Formula & Space group & Theory & Result \\
\hline
CuGaTeS & Cc & r²SCAN & mean nearest-neighbour (NN) distance of tellurium for a coordination number of 4 2.600 Å; mean nearest-neighbour (NN) distance of sulfur for a coordination number of 4 2.316 Å \\
CdSSeTeZn2 & Cm & HSE06 & mean nearest-neighbour (NN) distance of tellurium for a coordination number of 4 2.657 Å; mean nearest-neighbour (NN) distance of selenium for a coordination number of 4 2.517 Å \\
Cd3ZnTe2Se2 & C2 & PBEsol & mean nearest-neighbour (NN) distance of tellurium for a coordination number of 4 2.748 Å; mean nearest-neighbour (NN) distance of selenium for a coordination number of 4 2.595 Å \\
CdHgZn$_6$Te$_7$Se & Cm, no. 8 & r²SCAN & mean nearest-neighbour (NN) distance of tellurium for a coordination number of 4 2.697 Å; mean nearest-neighbour (NN) distance of selenium for a coordination number of 4 2.544 Å \\
Sn$_4$Sb$_2$Te$_5$Se$_3$ & P1, no. 1 & r²SCAN & mean nearest-neighbour (NN) distance of tellurium for a coordination number of 4 3.068 Å \\
Mg$_4$TeS$_3$ & Cm, no. 8 & HSE06 & mean nearest-neighbour (NN) distance of tellurium for a coordination number of 4 2.704 Å; mean nearest-neighbour (NN) distance of sulfur for a coordination number of 4 2.486 Å \\
Au$_2$HgSiSTeSe$_2$ & Cm, no. 8 & PBEsol & mean nearest-neighbour (NN) distance of tellurium for a coordination number of 4 2.741 Å \\